| formula | space group | case | theory | result |
|---|---|---|---|---|
| (11$\bar{2}$0) BaCaS$_2$ surface | P6$_3$/mmc, no. 194 | 10.4 Å thick | MGGAC | ionization energy 4.2 eV |
| La3Sb | Pm-3m | Ge substituting for Sb, 1 in 8 | r2SCAN+SOC | density of electronic states g(E) within roughly 0.4 eV on either side of the Fermi level 1.125 states/eV per atom |